First-principles data

Task: estimate the DFT (r2SCAN) result for an O atom (bonded to 3 In and 1 Zn; 3.38 Å from the defect) at an O vacancy (charge +2; the missing O was bonded to 4 In and 1 Zn; nearest metals In at 2.3 Å, In at 2.3 Å, Zn at 2.4 Å, In at 2.4 Å and In at 2.5 Å) in a-InZnO (In:Zn = 2:1) (remark: such values missed their lab check; a learned potential made the glass).
Answer: quadrupole coupling C_Q of ¹⁷O 2.54 MHz and field-gradient asymmetry η 0.58

Q: What does HSE06 on r²SCAN geometries give for an O atom (bonded to 3 In; 2.66 Å from the defect) at an O vacancy (charge 0; the missing O was bonded to 3 In and 1 Zn; nearest metals In at 2.1 Å, In at 2.1 Å, Zn at 2.6 Å, In at 2.9 Å and Zn at 3.7 Å) in amorphous InGaZnO_x (In/Ga/Zn molar ratio 10/1/1) (remark: such values missed their lab check; a learned potential made the glass)?
A: The quadrupole coupling C_Q of ¹⁷O is 5.05 MHz.

Task: estimate the LAK on r²SCAN geometries result for an O atom (bonded to 3 Ga; 2.65 Å from the defect) at an O vacancy (charge +2; the missing O was bonded to 4 Ga; nearest metals Ga at 2.1 Å, Ga at 2.1 Å, Ga at 2.3 Å, Ga at 2.4 Å and Ga at 3.1 Å) in amorphous Ga2O3 (remark: such values missed their lab check; a learned potential made the glass).
Answer: quadrupole coupling C_Q of ¹⁷O 5.73 MHz

Q: What does HSE06 on r²SCAN geometries give for an O atom (bonded to 2 In and 1 Zn; to 3 In and 1 Zn without the defect; 1.72 Å from the defect) at an O vacancy (charge +2; the missing O was bonded to 2 In, 1 Ga and 1 Zn; nearest metals Zn at 2.3 Å, In at 2.5 Å, In at 2.7 Å, Ga at 2.9 Å and In at 3.1 Å) in amorphous InGaZnO_x (In/Ga/Zn molar ratio 3/1/1) (remark: such values missed their lab check; a learned potential made the glass; the sign means little, as η is near 1)?
A: The quadrupole coupling C_Q of ¹⁷O is 3.02 MHz.

Q: What does LAK on r²SCAN geometries give for an O atom (bonded to 1 In, 1 Ga and 1 Zn at 1.84 to 2.15 Å) in amorphous In-Ga-Zn oxide (In:Ga:Zn = 5:1:6) (defect-free, quenched sample 5) (remark: such values missed their lab check; a learned potential made the glass)?
A: The quadrupole coupling C_Q of ¹⁷O is 3.17 MHz.

Task: estimate the LAK on r²SCAN geometries result for an O atom (bonded to 3 In and 1 Ga at 1.85 to 2.28 Å) in a-InGaO (In:Ga = 2:1) (non-defective cell, melt-quench realization 6) (remark: such values missed their lab check; a learned potential made the glass).
Answer: quadrupole coupling C_Q of ¹⁷O -3.00 MHz

Q: What does DFT (r2SCAN) give for an O atom (bonded to 1 Ga and 3 Zn; 2.47 Å from the defect) at an O vacancy (charge 0; the missing O was bonded to 2 Ga and 1 Zn; nearest metals Zn at 1.6 Å, Ga at 1.7 Å, Ga at 2.4 Å, Ga at 3.1 Å and Ga at 3.2 Å) in amorphous Ga-Zn oxide (Ga:Zn = 2:1) (remark: such values missed their lab check; a learned potential made the glass)?
A: The quadrupole coupling C_Q of ¹⁷O is -3.10 MHz and the field-gradient asymmetry η is 0.38.

Task: estimate the DFT (r2SCAN) result for an O atom (bonded to 3 Ga; 3.27 Å from the defect) at interstitial H (charge -1; as a hydroxyl; nearest metals Ga at 2.5 Å, Ga at 2.6 Å, In at 2.8 Å, In at 3.0 Å and In at 3.1 Å) in a-InGaO (In:Ga = 1:2) (remark: such values missed their lab check; a learned potential made the glass; metals trap two of the electrons, and in HSE06 such forms are almost never as stable as charge +1; includes a lasting rearrangement of the glass).
Answer: quadrupole coupling C_Q of ¹⁷O -3.26 MHz and field-gradient asymmetry η 0.62